{"compound": "CaIrGeSn", "space_group": "Cmc21", "system": "at 2 GPa", "method": "HSE", "calculated E_gap [eV]": 0.00}
{"compound": "MgO6Si2Zn", "space_group": "No. 156", "method": "HSE", "calculated E_gap [eV]": 2.89}